the aqueous cleavage of the Si-Sb bond of SiF3-SbH2 (a cluster model of antimony-doped silicon) by HF2⁻ (3 further explicit waters, etchant at 1 mol/L, associative path) was studied in ωB97M-V/SMD//B3LYP-D4 (remark: this method missed its lab check), where its electronic energy of TS4 (H transfer) relative to the separated reactants equals -69.2 kJ/mol and its Eel(product complex) − Eel(separated reactants) equals -189.7 kJ/mol. OH⁻-mediated Ge–O bond cleavage in the GeF₃-OSi(OH)₃ cluster model of germanium silicate in aqueous solution (associative attack at 1 molar etchant, with 3 more water molecules included explicitly) was studied in ωB97M-V/SMD//B3LYP-D4 (remark: this method missed its lab check), where its TS4 (2-fold H transfer) ΔEel vs. infinitely separated reactants equals -186.8 kJ/mol, its relative electronic energy of intermediate 4 (adduct, separated reactants = 0) equals -191.6 kJ/mol, its TS5 (H transfer) ΔEel vs. infinitely separated reactants equals -188.3 kJ/mol, its fifth-intermediate (adduct) electronic energy referenced to the reactants at infinite separation equals -202.2 kJ/mol, its Eel(TS6) − Eel(separated reactants) for Ge-O cleavage equals -199.8 kJ/mol and its Eel(product complex) − Eel(separated reactants) equals -217.1 kJ/mol.